When Mo_Si at a 90° Si-core Shockley partial on the (0001) basal plane of SiC [P6_3mc] (4H polytype, Burgers vector 1/3⟨1-100⟩, line along ⟨11-20⟩, glide plane (0001), core structure: glide set, with the single-period reconstruction, one defect per 12.3 Å of line) is calculated with r2SCAN, the shortest interatomic distance from Mo in the bulk crystal (charge state 0) is 2.03 Å, the Lowdin charge of Mo, bulk defect in charge state 0 is 0.96 e, the local magnetic moment of Mo in the bulk host, charge state 0 (Hirshfeld partitioning) is 1.46 μB and the bulk defect relaxation volume (q = 0) is 7.7 Å^3.